Compound	Case	Method	Remark	E_TS − E_IS, with the adsorbed reactant as initial state [eV]
reaction Al(N(CH3)2)(iPr-amd)* → Al(N(CH3)2)* + iPr-amd* on Al/Co-terminated CoAl(110)	iPr-amd: N,N'-diisopropylacetamidinate	RPBE//rev-vdW-DF2	the program warned about an electronic state	1.59